First-principles data

Within LDA, La2YBiTe2 in Imm2 (+2.4% uniaxial strain along [001]) is found to have a calculated band gap of 0.00 eV.